Computed values

When CdPt₂SrZn in I4̄m2 is calculated with PBEsol (remark: without LO-TO splitting), the ω_max(Γ) is 164 cm^-1.

We ran PBEsol on Al₆As₅P in C222 (+0.75% biaxial strain in the (001) plane) (remark: without LO-TO splitting) and found that its ω_max(Γ) is 411 cm^-1.

When I₆Li₂Sn in R3̄ is calculated with rVV10 (remark: without LO-TO splitting), the ω_max(Γ) is 225 cm^-1.

We ran PBEsol on CaSiPAs in I212121 (remark: without LO-TO splitting) and found that its ω_max(Γ) is 493 cm^-1.